DFT results

| Compound | Symmetry | Theory | Incompressibility [GPa] | lab value |
|---|---|---|---|---|
| As4SeS2 | No. 166 | r2SCAN+D4 | 33 | - |
| tetragonal perovskite TiPbO3 | - | r2SCAN meta-GGA | 73 | bulk modulus 81.56 GPa |
| Ca26KO27 | No. 225 | r2SCAN meta-GGA | 113 | - |
| CoAl5 | I4/mcm | r2SCAN+rVV10 | 111 | - |
| TiGdSbO6 | No. 149 | r2SCAN meta-GGA | 158 | - |
| Sn3BaS4 | No. 8 | r2SCAN+rVV10 | 33 | - |
| Ba8Sr7TcO32 | No. 1 | r2SCAN meta-GGA | 68 | - |
| BeZnSn2As4 | I-4 | r2SCAN+rVV10 | 67 | - |